Computed values

rhombohedral Au1 Te2 V1 [R-3m], P = 15 GPa by r2SCAN meta-GGA -> D(E) averaged from about 0.2 eV below to about 0.2 eV above EF 0.396 states/eV per atom
trigonal Co4 Mo3 Sn2 [P-3m1], under +1.12% shear between [1-100] and [0001] by DFT (PBEsol) -> D(E) averaged from about 0.2 eV below to about 0.2 eV above EF 1.094 states/eV per atom, electron spin polarization in an energy window around EF -28.26 %, highest spin moment of any atom 1.328 μ_B, energy relative to the unstrained structure 0.140 meV/atom, stress in shear 0.281 GPa
orthorhombic Nb1 Ni5 Ru1 W1 [Pmm2], -3% (001) biaxial strain, out-of-plane dimension fixed by DFT (PBEsol) -> D(E) averaged from about 0.2 eV below to about 0.2 eV above EF 1.155 states/eV per atom, energy relative to the unstrained structure 42.24 meV/atom, half-trace of the in-plane stress tensor (compression negative) -19.58 GPa
tetragonal Cu5 Ru1 [P4/mmm] by r2SCAN+SOC -> D(E) averaged from about 0.2 eV below to about 0.2 eV above EF 0.597 states/eV per atom